Simulation summary

[DFT-PBE] LiCuCl2 (R-3m, #166), at a pressure of 6 GPa: me* = 0.40 mₑ
[DFT-PBEsol] tetragonal rutile tin(IV) oxide, ε_[100] = +1%, uniaxial: me* = 0.18 mₑ [experiment: unstrained SnO2 (P42/mnm): electron mass 0.3 m_e (density-of-states)]
[DFT (LDA)] In2Ge2O7 (Fd-3m), -1% biaxial strain in the (001) plane: me* = 0.22 mₑ
[optB88-vdW] Y6ScInN8 (P2/m, #10), +1% biaxial strain parallel to (001): me* = 0.25 mₑ
[DFT-PBEsol] Li2ZrMoO6 (R3, #146), at a pressure of 5 GPa (remark: doubtful): me* = 1.43 mₑ
[r2SCAN+D3(BJ)] Zn2PI (P3m1, #156): me* = 0.22 mₑ
[MS2] ordered In0.25Ga0.75P (R3m, #160), +1.5% biaxial strain parallel to (0001): me* = 0.17 mₑ
[rev-vdW-DF2] WMoTe4 (P-6m2): me* = 0.46 mₑ
[DFT-PBE] PbLa2ZrO6 (R32, #155): me* = 1.76 mₑ
[GLLB-SC] moissanite-6H (carborundum): me* = 0.61 mₑ [experiment: electron mass 0.61 m_e (6H)]
[DFT-PBE] CdSnAl4O8 (F-43m, #216): me* = 1.02 mₑ
[DFT-PBEsol] lead zirconate titanate 50/50 (I4mm, #107) (remark: doubtful): me* = 0.82 mₑ
[revPBE+D3(BJ)] lanthanum lutetium oxide (R-3c, #167), at a pressure of 12 GPa: me* = 0.64 mₑ
[optB86b-vdW] SnSi4Ge5 (I-4), +1% uniaxial strain along [001], other dimensions held: me* = 0.27 mₑ
[DFT-PBEsol] Ga2Al2PAs3 (P-4m2, #115), -1% biaxial strain parallel to (001): me* = 0.32 mₑ
[DFT (LDA)] LiCaP (P-62m, #189): me* = 0.35 mₑ